Computed values

Task: estimate the r²SCAN result for Ra2YPuO6 (space group Fm-3m).
Answer: Pu spin moment magnitude (with SOC) 2.54 Bohr magnetons

Q: What does r²SCAN+U give for double perovskite Ca2MnReO6?
A: The Mn spin moment magnitude (with SOC) is 4.10 Bohr magnetons, the Re spin moment magnitude (with SOC) is 0.33 Bohr magnetons and the spin contribution to the total magnetic moment with SOC is 4.04 μB per formula unit.

Task: estimate the r²SCAN+U+rVV10 result for manganese tungstate (space group No. 15).
Answer: Mn spin moment magnitude (with SOC) 4.19 Bohr magnetons

Task: estimate the r²SCAN result for LiGd4AuO8 (space group No. 65).
Answer: Gd spin moment magnitude (with SOC) 6.83 Bohr magnetons

Q: What does r²SCAN+U give for Tl3CrF6 (space group No. 14)?
A: The Cr spin moment magnitude (with SOC) is 2.41 Bohr magnetons and the spin contribution to the total magnetic moment with SOC is 3.00 μB per formula unit.

Task: estimate the r²SCAN+U+rVV10 result for RbCu2HfCl8 (space group No. 2).
Answer: Cu spin moment magnitude (with SOC) 0.32 Bohr magnetons

Q: What does r²SCAN+rVV10 give for Rb2TlCu2Cl6 (space group No. 2)?
A: The Cu spin moment magnitude (with SOC) is 0.32 Bohr magnetons and the spin contribution to the total magnetic moment with SOC is 0.99 μB per formula unit.

Task: estimate the r²SCAN result for K2BaAm2O7 (space group I4/mmm).
Answer: Am spin moment magnitude (with SOC) 3.57 Bohr magnetons